Within MACE-MPA-0 (machine-learned potential), AgCu₅ (P4/mmm, no. 123) is found to have an average volume per atom of 13.1 Å3/atom. Within rVV10, TaVGe (Imma) is found to have a calculated band gap Eg of 0.00 eV. Within GGA-PBEsol, InGa₂AlSb₄ (Amm2, no. 38) is found to have a bulk modulus B0 of 49 GPa. Within GGA-PBEsol, RbInF2Cl2 (P4/mmm) is found to have a harmonic average of the effective mass of holes over crystal directions of 0.815 m_e, a modulus of rigidity (Hill average) of 18.49 GPa, an E_VRH of 48.25 GPa, a second-order elastic constant C11 of 111.1 GPa and a second-order elastic constant C12 of 10.37 GPa. Cu3AlNi2O6 (C2/m) was studied in r2SCAN meta-GGA, where its average distance from Ni to its 6 nearest neighbors equals 1.970 Å and its average distance from Al to its 6 nearest neighbors equals 1.899 Å. Within GGA-PBEsol, titanium tin carbide (Ti₂SnC) (R3m, no. 160) is found to have a mean density of states in a window of roughly ±0.2 eV centred on EF of 0.411 states/eV per atom and a Fermi-surface average of vF of 4.759 10⁵ m/s. NaAgGa₂S₄ (I4̄2m, no. 121) was studied in r2SCAN meta-GGA, where its static dielectric constant κ equals 7.9. Within GGA-PBEsol, BAl2As2Sb (Pm) is found to have an average volume per atom of 21.2 Å3/atom.